| compound | functional | remark | E_ads (negative if bound) [eV] | formation energy (reference phases: Al(s), CH4(g), HF(g), H2(g)) [eV] |
|---|---|---|---|---|
| Al(CH3)F2 adsorbed on the Al-terminated Al3Ti(110) surface | RPBE//rev-vdW-DF2 | the same calculation in rev-vdW-DF2 missed its lab check | -1.20 | -3.08 |